* Rb2CaYbSb2 (P-4m2, no. 115): HSE06 theoretical band gap E_g 1.9 eV
* BaAg2SiTe2Se2 (Fmm2): HSE06 theoretical band gap E_g 1.2 eV
* Ba2CrO5 (I4mm, no. 107): HSE06 theoretical band gap E_g 2.5 eV
* Ni5V2O8(OH)4 (C2/m, no. 12): HSE06 theoretical band gap E_g 3.7 eV
* Ra2Ca2Bi2S (I4/mmm, no. 139): HSE06 theoretical band gap E_g 1.0 eV
* PdSiS (Pca2_1, no. 29): HSE06 theoretical band gap E_g 0.8 eV
* Ca3Pd7Bi4 (C2/m, no. 12): r2SCAN theoretical band gap E_g 0.0 eV
* Ca3BN2I3 (R32, no. 155): HSE06 theoretical band gap E_g 4.7 eV
* LaNi2Ga (Pmmn): r2SCAN theoretical band gap E_g 0.0 eV
* Ho2CrO6 (C2/c): HSE06 (remark: 4f levels left out) theoretical band gap E_g 3.0 eV
* Ti4CuC2 (Cmcm, no. 63): r2SCAN theoretical band gap E_g 0.0 eV
* Ba4Y2Cu6O13 (Pmmm, no. 47): HSE06 theoretical band gap E_g 0.0 eV
* K3PtO2 (Pnnm, no. 58): HSE06 theoretical band gap E_g 1.8 eV
* Sr2CaUS6 (P2_1/c, no. 14): r2SCAN+rVV10 theoretical band gap E_g 1.2 eV
* LiInVCl6 (P-31c, no. 163): HSE06 theoretical band gap E_g 2.9 eV
* BaGdCuTeSe2 (Cmcm): HSE06 theoretical band gap E_g 1.5 eV
* Au3Sb (Pm-3m, no. 221): HSE06 theoretical band gap E_g 0.0 eV
* Pb5Ga3F19 (I4cm, no. 108): HSE06 theoretical band gap E_g 6.2 eV
* KSr2Cd2Sb3 (Pnma, no. 62): HSE06 theoretical band gap E_g 0.7 eV
* α-CdUO4: HSE06 theoretical band gap E_g 3.5 eV
* ZnMo2O7 (P2_1, no. 4): HSE06 theoretical band gap E_g 4.8 eV
* Sm2O2(CN2) (P-3m1, no. 164): HSE06 (remark: 4f levels left out) theoretical band gap E_g 5.0 eV
* CaYCuZn (F-43m, no. 216): r2SCAN theoretical band gap E_g 0.0 eV
* Hf3NiSb7 (Pnma, no. 62): r2SCAN theoretical band gap E_g 0.0 eV